W-Ti-Al compound WTi₂Al₃ (Amm2, no. 38), +2.4% strain along the [001] axis, no transverse cell relaxation
functional: r2SCAN
density of states N(E) averaged over approximately EF ± 0.2 eV: 0.649 states/eV per atom
energy difference ΔE with respect to the unstrained lattice: 5.415 meV per atom
tension-positive uniaxial stress: 4.893 GPa

cadmium tin zinc telluride (CdSnZn₂Te₄) (Aem2, no. 39)
functional: SevenNet-l3i5 (machine-learned potential)
bulk modulus B0: 28 GPa

Ti6Co5Ir (Immm), -2% uniaxial strain along [010]
functional: r2SCAN
net spin moment: 0.45 Bohr magnetons per atom

calcium peroxide (I4/mmm, no. 139)
functional: v2-sregTM
calculated band gap: 3.18 eV

rubidium telluride (RbTe₃) (C2/m, no. 12), constrained to the KTe₃ lattice
functional: PBEsol
avg. NN distance rNN: 3.019 Å
mean distance d_avg of the 9 nearest atoms from the Rb site: 3.780 Å

Sc2HfZr3Zn6 (I4mm)
functional: HSE06
density of states N(E) averaged over approximately EF ± 0.4 eV: 0.488 states/eV per atom

Mn-Fe-Co-Pt compound Mn₃Fe₃Co₂Pt₂ (P4mm, no. 99)
functional: r2SCAN
calculated band gap: 0.00 eV

BaSrCuAsO (Cm, no. 8)
functional: r2SCAN+D4
remark: doubtful: a label or description may not fit the structure that was computed
energy relative to the Pm ordering with 57% unlike pairs: 4.342 meV per atom